TiPt2CuO7 (space group P-1), temperature: 300 | Boltzmann equation in r²SCAN+U | mean width of the phonons, as a share of their frequency, at 300 K by the Boltzmann equation in r2SCAN+U 1.20 % | share of the lattice thermal conductivity that is tunnelling between modes at 300 K by the Boltzmann equation in r2SCAN+U 3.00 %
VMg4O5 (space group I4/m), temperature: 300 | Boltzmann equation in r²SCAN+U | mean width of the phonons, as a share of their frequency, at 300 K by the Boltzmann equation in r2SCAN+U 0.67 % | share of the lattice thermal conductivity that is tunnelling between modes at 300 K by the Boltzmann equation in r2SCAN+U 1.65 %
Ag4Mn3O8 (space group P41212), temperature: 300 | Boltzmann equation in r²SCAN+U | mean width of the phonons, as a share of their frequency, at 300 K by the Boltzmann equation in r2SCAN+U 3.96 % | share of the lattice thermal conductivity that is tunnelling between modes at 300 K by the Boltzmann equation in r2SCAN+U 60.52 %
MgMn(BO3)2 (space group R-3), temperature: 300 | Boltzmann equation in r²SCAN+U | mean width of the phonons, as a share of their frequency, at 300 K by the Boltzmann equation in r2SCAN+U 0.70 % | share of the lattice thermal conductivity that is tunnelling between modes at 300 K by the Boltzmann equation in r2SCAN+U 1.00 %